{"formula": "orthorhombic GaBNP", "sg": "Pmc21", "case": "neutral missing N atom, 32-site supercell", "xc": "HSE06", "calculated max. energy gap near E_F [eV]": 1.063, "calculated gap between the highest occupied and lowest unoccupied levels [eV]": 0.000}